AlIrCl6 (space group P2/c) was studied in r²SCAN+rVV10, where its enthalpy of formation equals -1.31 eV/atom.
Within r²SCAN+rVV10, RbTh2Sb3 (space group P-3m1) is found to have an enthalpy of formation of -0.94 eV/atom.
Within r2SCAN meta-GGA, VCo2Ru (space group Cmcm) is found to have an enthalpy of formation of -0.07 eV/atom.
Within HSE06 hybrid DFT, GaSnSbO6 (space group P42nm) is found to have an enthalpy of formation of -1.66 eV/atom.
Within r2SCAN meta-GGA, Ca3Mg5S8 (space group R-3m) is found to have an enthalpy of formation of -1.94 eV/atom.
As measured, ReGe2 (phase not stated) has a formation enthalpy of -8.37 kJ/mol (vapor-tension measurements). Within r2SCAN meta-GGA, ReGe2 (space group I4/mmm) is found to have an enthalpy of formation of 0.28 eV/atom.
Bi2Ge2O7 (space group I-42d) was studied in r2SCAN meta-GGA, where its enthalpy of formation equals -1.54 eV/atom.
Within r2SCAN meta-GGA, CsTi9C6O6 (space group C2/m) is found to have an enthalpy of formation of -1.94 eV/atom.
As measured, In2O3 (Ia-3) has a formation enthalpy of -221.3 kcal/mol (298 K). Within HSE06 hybrid DFT, Rh2O3(II)-type In2O3 is found to have an enthalpy of formation of -1.58 eV/atom.
Within r2SCAN meta-GGA, Hf3Co34Ga33 (space group P4/m) is found to have an enthalpy of formation of -0.20 eV/atom.
Within r2SCAN meta-GGA, In9B28N37 (space group P3) is found to have an enthalpy of formation of -1.00 eV/atom.
Within r2SCAN meta-GGA, Li4Cu2AsP (space group Pmn21) is found to have an enthalpy of formation of -0.52 eV/atom.
Within r2SCAN meta-GGA, Zr3As3Te (space group I-43m) is found to have an enthalpy of formation of -1.16 eV/atom.
Within r2SCAN meta-GGA, RuPdCu (space group R-3m) is found to have an enthalpy of formation of 0.03 eV/atom.
Mn3V3O8 (space group P2/c) was studied in r2SCAN meta-GGA, where its enthalpy of formation equals -2.38 eV/atom.
Within DFT (PBEsol), Zr2VAl3 (space group R-3m) is found to have an enthalpy of formation of -0.41 eV/atom.